rhombohedral C1 Ge5 Si4 Sn2 (space group R3)
functional: MACE-MPA-0 (machine-learned potential)
incompressibility: 54 GPa

hexagonal Al2 In3 Ti3(10-10) slab (space group P-62m), 12.8 Å film
functional: r²SCAN+rVV10
work function φ: 3.99 eV

triclinic F4 Ge1 Mg1 (space group P1), 2D sheet, 2 layers
functional: HSEsol
electron effective mass m*: 1.45 mₑ

YSc7N8 (space group Fm-3m), neutral Y-on-Sc antisite (site 2 of 2), 32-atom cell, from the pure elements
functional: optB88-vdW
remark: doubtful: it includes the strain energy of another functional's geometry
defect formation enthalpy ΔHf: 1.21 eV